diamond cubic elemental silicon (space group #227), S–C defect pair (S_Si–C_Si), charge +1, spin 1/2, about C3v symmetry, nucleus: S with 3 Si at 2.30 to 2.31 Å, part of the defect, 3.21 Å from the atom with the most spin
functional: r2SCAN on HSE06 geometries
remark: sensitive to the k-mesh; the isotropic part lacks core polarization
³³S Fermi contact hyperfine coupling: 29.3 MHz
³³S anisotropic hf interaction constant b (A_parallel = a_iso + 2b): 1.13 MHz